Computed values

Within r2SCAN, tetragonal CaLa14Al (#123) is found to have a total magnetic moment per atom of 0.00 Bohr magnetons per atom.
Within r²SCAN+U, monoclinic Na4NiPd3O8 (#12) is found to have a total magnetic moment per atom of 0.00 Bohr magnetons per atom.
Within r2SCAN, triclinic Na2HgCdF8 (#2) is found to have a total magnetic moment per atom of 0.00 Bohr magnetons per atom.
orthorhombic Cr3Ni3Rh2 (#71) was studied in r2SCAN, where its total magnetic moment per atom equals 0.00 Bohr magnetons per atom.
Within r2SCAN, tetragonal La5Co2Pt (#140) is found to have a total magnetic moment per atom of 0.00 Bohr magnetons per atom.
triclinic Ag2Zn2F7 (#2) was studied in r2SCAN, where its total magnetic moment per atom equals 0.09 Bohr magnetons per atom.
monoclinic CsRb2GdF6 (#12) was studied in r2SCAN, where its total magnetic moment per atom equals 0.70 Bohr magnetons per atom.
Within r2SCAN, cubic CrFe3 (#223) is found to have a total magnetic moment per atom of 1.39 Bohr magnetons per atom.
rhombohedral Mg3ZrCo8 (#160) was studied in r2SCAN, where its total magnetic moment per atom equals 0.99 Bohr magnetons per atom.
Eu5Ru2O12 (C2/m) was studied in r2SCAN, where its total magnetic moment per atom equals 0.00 Bohr magnetons per atom.
monoclinic CsTl2MoCl6 (#14) was studied in r²SCAN+U+rVV10, where its total magnetic moment per atom equals 0.30 Bohr magnetons per atom.
cubic Rb2YPuO6 (#225) was studied in r²SCAN+U, where its total magnetic moment per atom equals 0.00 Bohr magnetons per atom.
Within r²SCAN+U+rVV10, monoclinic K3TlFe2Cl9 (#8) is found to have a total magnetic moment per atom of 0.07 Bohr magnetons per atom.
Within r²SCAN+U, Tl2Cu(SeO4)2·6H2O Tutton's salt is found to have a total magnetic moment per atom of 0.03 Bohr magnetons per atom.
cubic La2NiMnO6 (#225) was studied in r²SCAN+U, where its total magnetic moment per atom equals 0.50 Bohr magnetons per atom. Experiment gives La2NiMnO6 (double perovskite, P21/c) a saturation moment per atom of 0.496 μB (ceramic, low temperature).
Within r²SCAN+U, rhombohedral BaFe2O(BO3)2 (#155) is found to have a total magnetic moment per atom of 0.00 Bohr magnetons per atom.